{"formula": "CaMg₂S₃(10-10)", "sg": "P-3m1, No. 164", "case": "9.8 Å thick film", "xc": "DFT-LDA", "electron affinity χ [eV]": 3.76}
{"formula": "PtAg3", "sg": "Pm-3m", "case": "Bi substituting for Pt, 1 in 8", "xc": "r2SCAN+D3(BJ)", "DOS near EF (about ±0.4 eV) [states/eV per atom]": 0.254}
{"formula": "ZrPdSi(10-10)", "sg": "P-62m, No. 189", "case": "11.4 Å thick film", "xc": "PET-OMat-S (machine-learned potential)", "surface energy σ [J/m²]": 2.04}
{"formula": "Nb₆Mo₅Ru(0 0 1)", "sg": "Immm, No. 71", "case": "20.3 Å thick film", "xc": "GGA-PBEsol", "surface energy σ [J/m²]": 2.96}
{"formula": "FrCdI₃(0 0 1)", "sg": "C2/m, No. 12", "case": "18.2 Å thick film", "xc": "GGA-PBEsol", "electron affinity χ [eV]": 2.99}
{"formula": "Fe₆Ga₂Al(1 0 0)", "sg": "C2/m, No. 12", "case": "5.9 Å thick film", "xc": "HSE", "work function [eV]": 3.78}
{"formula": "La2PdGa", "sg": "P4/mmm", "case": "(110) surface, 10.3 Å film", "xc": "HSE", "theoretical band-gap energy [eV]": 0.00}
{"formula": "SrS₃(0 1 0)", "sg": "Aea2, No. 41", "case": "4.0 Å thick film", "xc": "HISS", "theoretical band-gap energy [eV]": 3.08}